PBEsol+DMFT run on trigonal W2TiSe4Te2 (space group P3m1) finished: largest lasting moment of a d shell in the paramagnet = 0.226 μB, largest instantaneous moment of a d shell = 1.631 μB, mass enhancement of the quasiparticles = 1.127
GGA-PBEsol run on tetragonal TiCu2Rb2S4 (space group P42/mcm), (001) biaxial strain, ε_∥ = +1%, ε_⊥ = 0 finished: mean electron effective mass = 0.87 electron masses